Task: estimate the DFT (PBEsol) result for Si grain-boundary diffusion in fcc Rh along the Σ5 (310)[001] symmetric tilt boundary (remark: the same calculation in r2SCAN missed its lab check; may depend on the cell's width).
Answer: Si interstitial/interstitialcy migration energy, [001] direction 1.67 eV and Si interstitial/interstitialcy migration energy, [1-30] direction 2.02 eV